{"compound": "monoclinic HfO2", "system": "Hg_Hf, total spin moment of 1 μB in the +1 charge state and 0 μB in the 0 charge state", "method": "HISS", "remark": "the host also self-traps holes; such barriers missed their lab check, and real ones can be far lower", "classical hole trapping barrier from configuration-coordinate potential energy curves, defect charge 0 before capture [eV]": 0.13, "activation barrier for capture of a hole at charge 0, Marcus model [eV]": 0.01}
{"compound": "beta-Si3N4", "system": "Pt_Si, total spin moment of 0 μB in the -2 charge state and 1 μB in the -3 charge state", "method": "r²SCAN", "remark": "the spin is unsure; one vibration describes it poorly; such barriers missed their lab check, and real ones can be far lower", "E_b,n (classical, CC diagram, q = -2 before capture) [eV]": 0.43, "Marcus activation energy for electron capture by the defect in charge state -2 [eV]": 0.15, "activation barrier for capture of a hole at charge -3, Marcus model [eV]": 0.74}